DFT results

tetragonal Bi2 Na2 O2 S1 Se1 in P4mm, uniaxial [001] strain of -1.5% | DFT-r2SCAN | energy difference ΔE with respect to the unstrained lattice: 1.027 meV per atom | σ (uniaxial, tension positive): -1.140 GPa
cristobalite-type AlPO4 in I-4, -2% biaxial strain in the (001) plane | r2SCAN+rVV10 | energy difference ΔE with respect to the unstrained lattice: 1.828 meV per atom | half-trace of the in-plane stress tensor (compression negative): -0.630 GPa
orthorhombic Mo1 N5 Nb4 in Amm2 | HISS | calculated bandgap energy: 0.00 eV
AcInTe2 in P21/m | DFT-HSE06 | calculated bandgap energy: 1.73 eV
V5Ag in Cmmm | SOGGA11 | mean atomic volume: 14.8 Å³/atom
HfZr2NbN4 in I4/mmm | DFT-PBEsol | formation enthalpy: -1.73 eV atom⁻¹
orthorhombic Br3 In1 K1 Tl1 in Imm2 | vdW-DF3-opt1 | formation energy referenced to the Immm phases of KTl2Br3 and KIn2Br3: 0.056 meV per atom
monoclinic Cd3 Cl3 P1 in Pm | DFT-HSE06 | lowest optical-branch frequency at the BZ center (negative for an imaginary mode): 33.07 cm-1
tetragonal Ge1 N4 Sn1 Zn2 in I-4 | B3LYP (remark: without LO-TO splitting) | highest phonon wavenumber at q = 0 (without LO–TO splitting): 709 cm-1
orthorhombic Al1 Mg1 Sc1 in Imma | DFT-HSE06 | formation enthalpy: -0.23 eV atom⁻¹
hexagonal Co1 Sc3 in P63/mmc, same cell size and shape as Sc3Sn | MVS | magnetic moment: 0.04 Bohr magnetons per atom
AgGaP2Se4S2 in C2 | DFT (LDA) | formation enthalpy: -0.26 eV atom⁻¹
cubic H6 Na2 Pd1 in Fm-3m, uniaxial [001] strain of +3% | MS0 | mean atomic volume: 10.7 Å³/atom
tetragonal Ag1 As1 Hg1 O4 in I-4 | DFT-HSE06 | mean atomic volume: 17.7 Å³/atom
cubic Ni1 Ta3 in Pm-3n | DFT-PBEsol (remark: without LO-TO splitting) | highest phonon wavenumber at q = 0 (without LO–TO splitting): 271 cm-1
monoclinic niobia (Nb2O5) in C2/m | SOGGA11 (remark: doubtful: it relaxed to a cell whose proportions differ from the given one's by over 8%) | static dielectric constant ε_0: 49.6 [expt.: Nb2O5 (amorphous): static permittivity 40]